amorphous indium zinc oxide with an atomic In:Zn ratio of 2:1, O atom (bonded to 3 In and 1 Zn; 3.48 Å from the defect) at two interstitial H from a split H2 (charge 0; as one H on metal and a hydroxyl; the metals nearest to either H are Zn at 1.8 Å, In at 2.0 Å, Zn at 2.5 Å, In at 2.6 Å and In at 2.6 Å) | r2SCAN meta-GGA (remark: not checked against measurements; a learned potential made the glass; with the core hole its sign may differ) | O 1s BE shift (initial state only) vs. mean O BE of the defect-free film 0.48 eV | O 1s BE shift (initial state only, same atom, defective minus pristine) 0.28 eV
orthorhombic (Pca2_1) ZrO2(001) ferroelectric capacitor with Mo(110) electrodes at zero bias, 8 cation planes thick, bcc Mo strained to fit the film, abrupt single-domain model, polarization counted from cubic fluorite, with 1/2 F added for each outermost cation at its top interface, polarized away from the top interface | LDA on r2SCAN+rVV10 geometries (remark: the same calculation in HSE06 missed its lab check) | electron injection barrier at the electrode from which the polarization points away 1.18 eV | electron barrier height for polarization directed toward the interface 1.14 eV | depth of the valence-band maximum below the electrode Fermi level (P away from the interface) 2.63 eV | Φp (P pointing toward the interface) 2.67 eV